Computed values

crystal	space group	case	functional	remark	electron capture cross-section σ$_{n}$ at 300 K via direct multiphonon emission, defect charge q = +2 before capture [cm²]
monoclinic HfO2	P21/c	C on O's site, on the O site with 3 Hf neighbours at a mean 2.08 Å, net spin 0 μB at charge +2 and 1 μB at charge +1, in a metastable form at charge +2	r2SCAN + one-dimensional multiphonon theory with HSE06 coupling	one charge is never the lowest (negative U); the spin is unsure; a lower electronic state was found; other routes probably dominate; such values missed their lab check badly, and real capture can be far faster	3e-19